Calculated properties

[DFT (r2SCAN)] Pt3In2 (Pnma): volume = 18.4 Å³/atom
[r2SCAN+D4] W6PoSe5S6 (C2/m): formation energy = -0.67 eV/atom
[DFT (r2SCAN)] Ho3Ni6Al2 (Im-3m) (remark: 4f levels left out): calculated band gap = 0.00 eV
[hybrid DFT (HSE06)] LiCaSb (F-43m): calculated least direct gap = 1.97 eV, calculated band gap with spin-orbit coupling = 1.03 eV